DFT results

8-formula-unit perovskite BaZrO₃ cell containing 1 Y and 1 Nb in place of Zr atoms, lowest arrangement found, stress-free, space group P4/m by r2SCAN+rVV10 (remark: not checked against measurements) -> Zr effective coordination number 6, maximum displacement of zirconium atoms from their ideal sites 0.00 angstrom, average bond length d_av of Nb 2.002 angstrom, minimum bond length around Nb 1.952 angstrom, Nb effective coordination number 5.9, maximum displacement of niobium atoms from their ideal sites 0.00 angstrom